Q: What does r2SCAN meta-GGA give for Ba2SrGe2 (space group Pm, monoclinic)?
A: The D_calc is 4.81 g cm⁻³, the E_hull (compound itself excluded from the hull) is 21 meV atom⁻¹, the cohesion energy is 3.39 eV/atom and the D(E_F) is 0.11 per eV per atom.

Task: estimate the r2SCAN meta-GGA result for the (100) surface of NaAgF4 (space group I4/mcm).
Answer: surface energy γ 0.3 J m⁻²